HSE06 gives Cu₂BaTe₂ (Pnma, No. 62) a computed minimum direct band gap of 1.28 eV.

HSE06 gives WCdBa₂O₆ (R3̄, No. 148) a magnetization M of 0.0 Bohr magnetons per atom.